DFT results

| formula | system | method | m(SiHF) within the atomic spheres at t = 212.54 fs [μ_B] | m(SiHF) within the atomic spheres at t = 275.54 fs [μ_B] | m(SiHF) within the atomic spheres at t = 340.04 fs [μ_B] |
|---|---|---|---|---|---|
| (100)-oriented Si0.5Ge0.5 (2×1 reconstruction, starting termination of one H per dimer atom, subsequent HF uptake of 3.3 nm⁻²) | recoil ejection of SiHF from the surface, single trajectory, recoil energy 5.479 eV, whole SiHF group kicked along the outward surface normal, 2 Si–Ge bonds to the surface, group's Si atom 3.13 Å below the topmost atom, 1.22 nm² cell, 0 K | r²SCAN molecular dynamics | 0.00 | 0.00 | 0.00 |